DFT-LDA run on Ge1 Sb4 Se8 Sn1 in C2/m, no. 12, two-dimensional structure, 1L finished: computed minimum direct band gap = 0.737 eV
DFT (PBEsol) run on Pd4Ni2SnGe2 in Pm finished: E_f = -0.48 eV atom⁻¹
DFT-LDA run on Ga1 O9 P3 in Cc, no. 9 finished: atomic volume = 11.6 Å³ per atom
PET-MAD-S 1.6 (machine-learned potential) run on ordered Ta0.5Nb0.5C in P4/mmm, no. 123, neutral V_Ta, 32-atom simulation cell, with respect to the elemental phases finished: E_form = 4.00 eV